| compound | space group | theory | remark | formation energy [eV/atom] | measured |
|---|---|---|---|---|---|
| PbCaZr2O6 | P4/mmm, tetragonal | PBEsol | - | -2.86 | - |
| Pt2CoNiSi4 | Pm, monoclinic | MACE-MPA-0 (machine-learned potential) | - | -0.60 | - |
| Cs2LiInCl6 | P4/mmm, tetragonal | revPBE+D3(BJ) | - | -1.79 | - |
| SrHf5 | P2/m, monoclinic | rSCAN | doubtful: it includes the strain energy of another functional's geometry | 0.39 | - |
| Pb3Hg3S3TeSe2 | P31m, trigonal | AM05 | - | -0.31 | - |
| InScAl2N4 | Pmm2, orthorhombic | PET-OMAD-S (machine-learned potential) | - | -1.07 | - |
| Sc4AlN5 | C2/m | optB88-vdW | doubtful: it includes the strain energy of another functional's geometry | -2.20 | - |
| SnPtS4 | P-3m1, trigonal | rev-vdW-DF2 | - | -0.45 | - |
| Ti2WPdSi4 | Pm | MACE-MPA-0 (machine-learned potential) | doubtful: it relaxed to a cell whose proportions differ from the given one's by over 8% | -0.42 | - |
| NiAg | P-6m2, hexagonal | MACE-MPA-0 (machine-learned potential) | - | 0.30 | - |
| Ca2H3NO6 | P-62m, hexagonal | PBEsol | - | -1.67 | - |
| HfTiWSi6 | P2, monoclinic | LDA | doubtful: it includes the strain energy of another functional's geometry | -0.54 | - |
| HfRuPtSi2 | I-4m2, tetragonal | PBE | doubtful: it includes the strain energy of another functional's geometry | -0.77 | - |
| Sc6BiSb | P-6m2 | RPBE | - | -0.39 | - |
| HfWO5 | Pm, monoclinic | LDA | doubtful: it includes the strain energy of another functional's geometry | -2.94 | - |
| HfZrSnSe6 | P3m1, trigonal | PBE+D3(BJ) | - | -1.01 | - |
| Sr2HfSnO6 | P4/mbm, tetragonal | PBEsol | - | -2.93 | - |
| InAuPdSn | P3m1, trigonal | r2SCAN | doubtful: it includes the strain energy of another functional's geometry | -0.37 | - |
| TiTa2NbCo8 | P3m1 | PBE | doubtful: it includes the strain energy of another functional's geometry | -0.21 | - |
| CoNiGe | P3m1, trigonal | r2SCAN | doubtful: it includes the strain energy of another functional's geometry | -0.11 | - |
| BVCSn | R3m, rhombohedral | LDA | - | 0.28 | - |
| AuCl | I4/mmm, tetragonal | r²SCAN+D3(BJ) | - | 0.03 | AuCl (I41/amd): formation enthalpy -34.7 kJ/mol (298.15 K) |
| Ta3Ag3Sn2 | P4mm | PBE | doubtful: it includes the strain energy of another functional's geometry | 0.15 | - |
| NbN | P63mc, hexagonal | optB88-vdW | doubtful: it includes the strain energy of another functional's geometry | -0.94 | NbN (phase not stated): formation enthalpy -59 kcal/mol (298 K) |